SCAN run on LaNbO4 (lanthanum orthoniobate) [P-4m2] (remark: doubtful: it includes the strain energy of another functional's geometry) finished: E_f = -3.16 eV per atom